We ran RPBE//rev-vdW-DF2 on the reaction Ni(CH2CHCH2)(Cp)* → Ni(Cp)* + CH2CHCH2* on Si-terminated NiSi2(111) (remark: this method puts whole depositions too far uphill) and found that its ΔrE for separately adsorbed species is -1.08 eV. We ran optB88-vdW//rev-vdW-DF2 on the reaction CNH* → CN* + H* on Si-terminated ZrSi2(021) (axes c < a < b) (remark: not checked against measurements) and found that its ΔrE for separately adsorbed species is -0.52 eV. We ran r²SCAN+rVV10 on the reaction C2H3O2* → CH3* + CO2 at a full inhibitor layer of acetic acid (bound by AcOH → C2H3O2* + ½ H2; 5.6 per nm²) on TiN(100) (clean surface) (1.78 nm² of surface per supercell) (remark: this method missed its lab check on layers' densities and losses) and found that its ΔE_rxn (adsorbed products) is 2.22 eV, its ΔE_rxn (separated products) is 2.84 eV and its energy of desorption of the volatile product is 0.62 eV. We ran RPBE//rev-vdW-DF2 on splitting of chemisorbed PH2 into adsorbed PH and a hydrogen adatom on Si-terminated CoSi2(111) (remark: not checked against measurements) and found that its ΔrE for separately adsorbed species is -0.20 eV. We ran RPBE//rev-vdW-DF2 on the reaction cyclo[C(CHCH2)CHCHCHCH]* + O* → cyclo[C(CHCH)CHCHCHCH]* + OH* on Ir(211) (remark: not checked against measurements) and found that its ΔrE for separately adsorbed species is 0.58 eV. We ran optB88-vdW//rev-vdW-DF2 on SiCl3OC(CH3)(CHC(CH3)(O))* → acac* + SiCl3* on Co/Si-terminated CoSi(100) (acac: acetylacetonate) (remark: not checked against measurements; a lower, chelated state may have been missed) and found that its ΔrE for separately adsorbed species is -0.54 eV. We ran r²SCAN+rVV10 on the reaction Si-O + NH3 → Si-NH2 + H-O of one molecule with one Si-O bond in Si2N2O in the amorphous state (lowest value found among bonds of this type) (remark: this method missed its lab check on reaction energies; a learned potential made the glass; the attacked bond doesn't fully break) and found that its E(product) − E(empty glass) − E(free molecule) is -0.35 eV. When splitting of chemisorbed CH3C(CH2)(CH3)N into adsorbed CH3C(CH2)CH3 and a nitrogen adatom on Si-terminated Mo5Si3(110) is calculated with RPBE//rev-vdW-DF2 (remark: not checked against measurements), the ΔrE for separately adsorbed species is -0.50 eV.